ωB97X-D3(BJ) predicts that gaseous Fe(CO)5 (name: pentacarbonyliron) has a minimum center–ligand bond length r(Fe–C) of 1.805 angstrom, a maximum centre-to-ligand Fe–C distance of 1.815 angstrom, a C-Fe-C bond angle (min.) of 90 ° and a max. bond angle C-Fe-C of 180 °.

scalar-relativistic ωB97M-V predicts that the isolated neutral Li–Ne diatomic system (lowest electronic state found, head-on collision, by centre-of-mass energy) (remark: not checked against measurements) has a r_min at 1 eV of 1.469 angstrom, a r_min at 3 eV of 1.230 angstrom, a r_min at 10 eV of 0.990 angstrom, a r_min at 30 eV of 0.775 angstrom, a r_min at 100 eV of 0.524 angstrom and a r_min at 300 eV of 0.3118 angstrom.

LAK on r2SCAN geometries predicts that an H atom (neighbours In at 1.80 Å (which has 4 O), In at 1.90 Å (5 O); nearest O at 2.52 and 2.71 Å) at an O vacancy holding two H (charge 0; as two H on metals; the missing O was bonded to 3 In; nearest metals In at 2.0 Å, In at 2.3 Å, In at 2.8 Å, Zn at 3.5 Å and Zn at 3.6 Å) in a-In-Zn-O (cation ratio In:Zn = 1:5) (remark: such values missed their lab check, which had only other elements; a learned potential made the glass) has a NQCC C_Q for ²H of 0.088 MHz and an EFG asymmetry parameter η of 0.05.

RPBE//rev-vdW-DF2 gives the dissociation of adsorbed CH₃OH into adsorbed CH₃O and H on CH₂CHCH₂-precovered Rh(111) (3.0 CH₂CHCH₂ per nm²) (1.01 nm² cell) (remark: it binds differently on the clean surface) a transition-state energy relative to that on the clean surface, both referenced to the gas phase of 0.30 eV.